| Crystal | Symmetry | System | Theory | Result | measured |
|---|---|---|---|---|---|
| monoclinic MgCdZn4O6 | Cm, #8 | - | MACE-MPA-0 (machine-learned potential) | bulk modulus B0 115 GPa | - |
| 4H-gold | - | - | rev-vdW-DF2 | N(E) within ~0.2 eV of EF 0.287 states/eV per atom; mean carrier speed at the Fermi energy 13.25 10⁵ m/s | - |
| rhombohedral Ge7Si3 | R3m, #160 | - | PBEsol | hole effective mass (harmonic mean over directions) 0.072 m0 | - |
| orthorhombic ZnSnPAs | Pmm2, #25 | - | PBEsol | average volume per atom 24 A^3/atom | - |
| CrPdOSe | Cm | +1.12% shear strain between [010] and [100] | LDA | nearest-neighbor distance averaged over all atoms 2.058 Å; shortest Se nearest-neighbour distance 2.334 Å; first-shell Se bond distance (max.) 2.423 Å | - |
| tetragonal Ga2AlSb3 | I-4m2, #119 | under biaxial strain of -1% in the (001) plane | PBEsol | average volume per atom 29 A^3/atom | - |
| tetragonal Cd4MgS3Te2 | I4mm, #107 | - | MACE-MPA-0 (machine-learned potential) | minimum optical phonon frequency ω_min at the Γ point (imaginary modes negative) -117.5 1/cm | - |
| trigonal TiTaAl2 | P3m1, #156 | - | PBEsol | N(E) within ~0.4 eV of EF 0.839 states/eV per atom | - |
| tetragonal PdCoB2 | I-4m2, #119 | - | PBE | crystallographic density Dx 8.457 g/cc; nearest-neighbor distance averaged over all atoms 1.988 Å; unit-cell parameter a 3.088 Å; cell parameter along the c axis 15.40 Å; average Pd-site bond length (7 nearest neighbors) 2.360 Å | - |
| monoclinic GeSi3O8 | C2, #5 | under biaxial strain of -1.2% in the (001) plane | PBEsol | electron band mass 0.59 m0 | - |
| beta-indium monoselenide | P63/mmc, #194 | - | PBEsol+D3 | electron band mass 0.06 m0 | InSe (phase not stated): electron mass 0.143 m_e |
| rhombohedral Fe5Co3Pt2 | R-3m, #166 | - | RPBE | magnetization M 2.1 μ_B/atom | - |